Calculated properties

Compound  Symmetry  System  Theory  Remark  Phonon frequency at 50% thermal conductivity accumulation [THz]  Cutoff phonon mean free path for 50% accumulation of κ_lat [nm]
aluminum nitride (AlN)  -  sulfur at the nitrogen position, defects of charge +1 at 1×10²⁰ cm⁻³, 300 K, single-mode relaxation time approximation, no scattering by free electrons or holes  r²SCAN + T-matrix and Boltzmann transport  this method missed its lab check on dopants that give free carriers; the defect's scattering is probably a little low  3.4  620
c-BN  -  vacant N lattice site, defects of charge +3 at 1×10²⁰ cm⁻³, 300 K, single-mode relaxation time approximation, no scattering by free electrons or holes  r²SCAN + T-matrix and Boltzmann transport  this method missed its lab check on dopants that give free carriers; the defect's scattering is probably a little low; a lower structure may have been missed; this charge state may not be the stable one  6.1  400
Ge  -  substitutional tin dopant, BTE-RTA at 300 K, neutral defect density of 1e20 cm^-3  PBEsol (partly with r²SCAN force constants) + T-matrix and Boltzmann transport  the same calculation in r2SCAN missed its lab check; the host's gap nearly or wholly closes in this functional  1.1  660
β-Ga2O3  C2/m, No. 12  sodium at the gallium position, octahedrally coordinated Ga site, charge state -2, 1×10²⁰ defects per cm³, relaxation time approximation at 300 K, excluding scattering by free carriers  HSE06 (partly with r²SCAN force constants) + T-matrix and Boltzmann transport  the same calculation in r2SCAN missed its lab check on dopants that give free carriers; the defect's scattering is probably a little low  2.1  77
3C-CSi  -  gallium at the carbon position, defects of charge -1 at 1×10²⁰ cm⁻³, 300 K, single-mode relaxation time approximation, no scattering by free electrons or holes  PBEsol (partly with r²SCAN force constants) + T-matrix and Boltzmann transport  the same calculation in r2SCAN missed its lab check on dopants that give free carriers; the defect's scattering is probably a little low; may not be converged in the phonon mesh  2.0  1700
corundum (Al2O3)  -  phosphorus at the oxygen position, 1 × 10²⁰ cm⁻³ neutral defects, each with 1 unpaired spin, at 300 K within the RTA  HSE06 (partly with r²SCAN force constants) + T-matrix and Boltzmann transport  the same calculation in r2SCAN missed its lab check; leaves out scattering by the defect's spin or reorientation  3.9  51
bixbyite In2O3  Ia-3, No. 206  selenium at the oxygen position, BTE-RTA at 300 K, neutral defect density of 1e20 cm^-3  r²SCAN + T-matrix and Boltzmann transport  this method missed its lab check  1.2  180
indium arsenide (InAs)  -  boron at the arsenic position, defects of charge -2 at 1×10²⁰ cm⁻³, 300 K, single-mode relaxation time approximation, no scattering by free electrons or holes  PBEsol (partly with r²SCAN force constants) + T-matrix and Boltzmann transport  the same calculation in r2SCAN missed its lab check on dopants that give free carriers; the defect's scattering is probably a little low; the host's gap nearly or wholly closes in this functional  0.93  340